Calculated properties

PBEsol gives V_N^{0} (site 3 of 4) in GeSi2N4 (R3m) (28-atom cell) a mean outward relaxation of the nearest neighbours around the defect of -0.009 angstrom and a maximum host-atom displacement of 0.194 angstrom.